{"formula": "(010)-oriented WMoGe₂Si₂ surface", "sg": "Amm2, No. 38", "case": "6.9 Å film", "xc": "DFT-LDA", "remark": "doubtful: it includes the strain energy of another functional's geometry", "surface formation energy [J m⁻²]": 2.3}
{"formula": "CaVB4", "sg": "P6/mmm", "case": "(11-20) surface, 7.6 Å film", "xc": "HSE06 hybrid DFT", "remark": "doubtful: it includes the strain energy of another functional's geometry", "surface formation energy [J m⁻²]": 2.1}